Simulation summary

| crystal | system | method | remark | energy of the transition state less that on the clean surface, both relative to the gas [eV] |
|---|---|---|---|---|
| conversion of adsorbed N2H4 to 2 NH2 adsorbates on acac/Ir(111) at a surface ligand density of 3.1 nm⁻² | 1.61 nm² cell, acac: acetylacetonate | RPBE//rev-vdW-DF2 | the layer has a lower arrangement that the search missed; the search may have missed a lower arrangement of the layer; the clean surface's cell may differ in width | 1.38 |
| WOF4* → WOF3* + F* on W-precovered, Si-terminated tetragonal WSi2(112) (18.5 W/nm²) | simulation cell of 1.24 nm² in the surface plane | rev-vdW-DF2 | this method missed its lab check on clean surfaces' barriers; the layer is metastable; only an estimate, as no saddle converged; it binds differently on the clean surface; the clean surface's value is doubtful | -4.88 |
| Si2Cl6* → SiCl2SiCl3* + Cl* step on IrSi(011) with Si termination, axes b < a < c, and 19.1 Ir per nm² preadsorbed | simulation cell of 1.57 nm² in the surface plane | optB88-vdW//rev-vdW-DF2 | the same calculation in rev-vdW-DF2 missed its lab check on clean surfaces' barriers; the surface itself rearranges; the saddle is mainly another motion than the bond's breaking; it binds differently on the clean surface | -0.78 |
| the reaction Si2H6* → 2 SiH3* on Co/Si-terminated CoSi(100) precovered with 3.4 CO per nm² | 1.17 nm² cell | rev-vdW-DF2 | this method missed its lab check on clean surfaces' barriers; the clean surface's value is doubtful | -0.04 |